| Crystal | Case | Functional | Remark | Result |
|---|---|---|---|---|
| bond scission of adsorbed CH3C(O)2CHC(CH2)O that gives CH3C(O)2CHC(CH)O* and H* on rhodium (100) | - | harmonic transition-state theory on RPBE//rev-vdW-DF2 | - | log10(k1/s⁻¹), forward step, T = 200 °C 6.0; log10(k1/s⁻¹), forward step, T = 300 °C 7.3; log10(k1/s⁻¹), forward step, T = 400 °C 8.2; base-10 logarithm of the per-site reverse rate constant in s⁻¹ at 300 °C and unit coverages 8.2 |
| gaseous Mn(hfac) | name: (hexafluoroacetylacetonato)manganese | ωB97M-V//ωB97X-D3(BJ) | not checked against measurements; spin-contaminated | electron affinity E(optimized neutral) − E(optimized anion) 1.91 eV |